First-principles data

We ran LAK on r2SCAN geometries on a Zn atom (bonded to 3 O and 1 H; to 4 O without the defect; 1.76 Å from the defect) at an O vacancy holding one H (charge +1; as H on metal; the missing O was bonded to 2 In, 1 Ga and 1 Zn; nearest metals Ga at 1.6 Å, Zn at 2.0 Å, In at 2.2 Å, In at 2.6 Å and Zn at 3.3 Å) in a-InGaZnO4 obtained at a quenching rate of 3 K ps⁻¹ (remark: such values missed their lab check; a learned potential made the glass) and found that its quadrupole coupling C_Q of ⁶⁷Zn is -29.9 MHz.